DFT results

## SrRhGa in P4/nmm, -0.75% biaxial strain in the (001) plane
DFT-HSE06 results
remark: without LO-TO splitting
highest zone-center phonon: 238 cm⁻¹

## PbSi3C3Sn in Pm, -1% (001) biaxial strain
DFT-r2SCAN results
remark: without LO-TO splitting
highest zone-center phonon: 883 cm⁻¹

## Cd5ZnSeS3Te2 in Cm, -3% biaxial strain in the (010) plane, other dimensions held
DFT-PBEsol results
remark: without LO-TO splitting
highest zone-center phonon: 321 cm⁻¹

## BaScSe2 in R-3m
DFT-HSE06 results
remark: without LO-TO splitting
highest zone-center phonon: 222 cm⁻¹

## Mg2Cd4SeTe5 in P3m1
DFT-r2SCAN results
remark: without LO-TO splitting
highest zone-center phonon: 300 cm⁻¹

## Cd3In in Pm-3m
DFT (LDA) results
remark: without LO-TO splitting
highest zone-center phonon: 127 cm⁻¹

## Cd2GeSe4 in I-4
DFT-HSE06 results
remark: without LO-TO splitting
highest zone-center phonon: 288 cm⁻¹

## Sr2Mg2PdPtSi4 in C222
DFT-r2SCAN results
remark: without LO-TO splitting
highest zone-center phonon: 393 cm⁻¹